According to DFT-HSE06, Ru4CeP12 in Im-3, No. 204 has a theoretical band gap E_g of 0.35 eV. Measurements on Ru4CeP12 (Im-3) find a band gap of 0.09 eV (filled skutterudite, resistivity).
At the B3LYP level, wolframite InTaO4 in P2/c shows an incompressibility of 182 GPa. Measurements on it find a bulk modulus of 179 GPa (wolframite).